A complex of gallium-site silicon and an interstitial fluorine atom (Si_Ga–F_i) in InGaZnO4 (space group P2/m) (Ga and Zn ordered in rows, charge +1, spin 1/2, about C1 symmetry, nucleus: Ga with 4 O at 1.82 to 1.86 Å, 1.82 Å from the atom with the most spin) was studied in PBEsol on HSE06 geometries (remark: a lower, rearranged state exists), where its nuclear quadrupole coupling constant (NQCC) of gallium-69 equals -16.1 MHz and its atomic spin population (Voronoi partitioning) equals -0.005 electrons.

Within HSE06-D3(BJ)//r²SCAN+rVV10, the reaction O-H* + Si2H6 → O-SiH3* + SiH4 on amorphous Al2O3 with 7.2 OH per nm² (1.11 nm² cell) (remark: r2SCAN+rVV10 missed its lab check on barriers; one patch of a glass that a learned potential made; other bonds change too; the slab has a lower form) is found to have an apparent activation energy relative to the separated reactants of 0.14 eV.

H(ads) on Ru(10-11) was studied in r²SCAN+rVV10//rev-vdW-DF2 (remark: the same calculation in rev-vdW-DF2 missed its lab check), where its formation energy relative to H2(g) equals -0.80 eV.

wurtzite GaN co-doped with Mg (16.7% of cation sites) and Ti (16.7% of cation sites) (0 GPa, Ga32Mg8Ti8N48 quasirandom supercell, single configuration, one polar domain) was studied in r²SCAN+rVV10, where its clamped-ion piezoelectric constant e33 equals -0.89 C m⁻², its relaxed-ion minus clamped-ion piezoelectric constant e33 equals 2.04 C m⁻² and its clamped-ion elastic stiffness constant c33 equals 398 GPa.

Within PBEsol (partly with r²SCAN force constants) + T-matrix and Boltzmann transport, interstitial Fe in zinc-blende AlAs (space group F-43m) (neutral, 2 unpaired electrons) (remark: the same calculation in r2SCAN missed its lab check; leaves out scattering by the defect's spin or reorientation) is found to have a kL (300 K, defect conc. 1e17 cm⁻³) of 70.5 W m-1 K-1, a κ_lat(300 K) at a defect concentration of 1×10¹⁸ cm⁻³ of 69.7 W m-1 K-1, a 300 K lattice thermal conductivity at a defect density of 1E19 cm-3 of 63.3 W m-1 K-1, a lattice heat conductivity for 1 × 10²⁰ defects per cubic centimetre at 300 K of 38.5 W m-1 K-1 and a κL at 300 K with 1 × 10²¹ defects/cm³ of 14.8 W m-1 K-1.

Within r²SCAN+rVV10, the reaction Si-H* + HfCl4 → Si-HfCl3* + HCl on β-Si3N4(0001) surface terminated with 6.0 Si-H and 6.0 NH groups per nm² (lateral cell area: 1.50 nm²) is found to have a Hf–Si bond length of the newly formed bond in the product of 2.65 Å.

Within r²SCAN+rVV10//rev-vdW-DF2, MoF5(g) + 5/4 N2H4(g) → Mo(s) + 5/4 N2(g) + 5 HF(g) (remark: this method missed its lab check, putting depositions too far uphill) is found to have an E_elec(products) − E_elec(reactants) of 0.78 eV, a Gibbs free energy change at 200 °C for gaseous reactants and products each at 1 bar of -1.94 eV, a Gibbs free energy change at 300 °C for gaseous reactants and products each at 1 bar of -2.45 eV and a Gibbs free energy change at 400 °C for gaseous reactants and products each at 1 bar of -2.96 eV.

electron-impact dissociative attachment of SiCl2(CO) gas forming SiCl(CO) and Cl⁻ was studied in PBE0-D3(BJ)//ωB97X-D3(BJ) (remark: not checked against measurements), where its reaction threshold energy from thermochemistry at 0 K equals 0.05 eV.

The reaction NH2(surface) + HCl(g) → Cl(surface) + NH3(g) on rearranged form of α-cristobalite SiO2(101) with NH2, after replacing 0.6 NH2 per nm² by Cl (lateral cell area of 1.63 nm²) was studied in HSE06//r²SCAN+rVV10 (remark: not checked against measurements; the surface is metastable, as it has a lower form), where its average ΔE of reaction over the coverage range from zero to the present coverage equals -0.26 eV.

Within r2SCAN, a Zn atom (bonded to 5 O; 3.05 Å from the defect) at an O vacancy (charge 0; the missing O was bonded to 2 Ga and 2 Zn; nearest metals Zn at 1.7 Å, Ga at 1.8 Å, Ga at 1.8 Å, Zn at 2.6 Å and Zn at 3.1 Å) in amorphous gallium-zinc oxide (1:1 Ga:Zn) (remark: not checked against measurements; a learned potential made the glass; with the core hole its sign may differ) is found to have an initial-state contribution to the Zn 1s binding energy shift from the average over Zn atoms in the defect-free film of 0.07 eV and a Zn 1s BE shift (initial state only, same atom, defective minus pristine) of 0.12 eV.

The reaction Si-O + NH3 → Si-NH2 + H-O of one molecule with one Si-O bond in a-Si4O5N2 (at a typical Si–O–Si linkage of 131°, breaking bond 1.61 Å, target Si bonded to 3 O and 1 N, leaving O to 2 Si) was studied in transition-state theory on r²SCAN+rVV10 (remark: not checked against measurements; a learned potential made the glass; the attacked bond doesn't fully break; no tunnelling or back reaction), where its decadic logarithm of the kinetic prefactor in s⁻¹ with the zero-point vibrational term at 900 °C equals 13.9.

Within BEEF-vdW on rescaled rev-vdW-DF2 geometries, interstitial C in the W(110) subsurface (1.8 carbon atoms per nm², in the most stable of the sites lying 2.15 to 4.3 Å under the surface) (remark: the same calculation in rev-vdW-DF2 missed its lab check on pure metals) is found to have an absorption energy (μ_C = E(CH4) − 2 E(H2), gas-phase references, exothermic negative) of 2.99 eV and an energy relative to adsorbed C of 2.10 eV.

Within r²SCAN+rVV10, the etch step (*Si)3Si• + CF4(g) → (*Si)3SiF + CF3(g) (the dangling bond taking F from CF4) on F-terminated Si(111) with one F per top-layer Si atom (lateral cell area of 1.15 nm²) is found to have a zero-point correction to the activation barrier from the adsorbed state of -0.07 eV, a zero-point correction to the apparent activation barrier, measured from the separated reactants of -0.05 eV, a ΔZPE of adsorption before reaction of 0.01 eV and a ΔE_ZPE for the reaction, from isolated reactants to isolated products of -0.05 eV.

an M-phase (P21/c) ZrO2 (010) film with 6 layers of metal ions and vacuum on both sides (27 Å² surface cell, 1 × (one O swapped for 2 F) on each of the top and bottom faces) was studied in HSE06 on r²SCAN+rVV10 geometries (remark: this method missed its lab check; the k-mesh can miss a band edge), where its E_vac − E_VBM(bulk) averaged over both surfaces equals 9.02 eV.

The reaction [C4H10O3P]H* + HfCp(NMe2)3 → [C4H10O3P]Hf(C5H5)(NMe2)2* + HNMe2 (HfCp(NMe2)3 = (cyclopentadienyl)tris(dimethylamido)hafnium) at a full inhibitor layer of butylphosphonic acid (bound by BuPO3H2 + OH* → PC4H10O3* + H2O; 3.3 per nm²) on amorphous HfO2 with 6.7 OH per nm² (1.19 nm² cell) was studied in optB88-vdW//r²SCAN+rVV10 (remark: not checked against measurements; one patch of a glass that a learned potential made; the top may be a constrained point on the way into the layer), where its apparent activation energy relative to the separated reactants equals -0.89 eV.

the reaction Ir(acac)(CO)2* → Ir(CH3C(O)CC(CH3)O)(CO)2* + H* on Ir(111) precovered with 2.5 acac per nm² (1.61 nm² cell, acac: acetylacetonate) was studied in harmonic transition-state theory on r²SCAN+rVV10//rev-vdW-DF2 (remark: the same calculation in rev-vdW-DF2 missed its lab check on clean surfaces' barriers; may be too fast, as any rise to the separated fragments isn't counted), where its log10 kf(200 °C) in s⁻¹ equals 6.2, its log10 kf(300 °C) in s⁻¹ equals 7.2, its log10 kf(400 °C) in s⁻¹ equals 7.9 and its log10(reaction probability per collision from the gas) at 300 °C, site blocking by the layer ignored equals 0.0.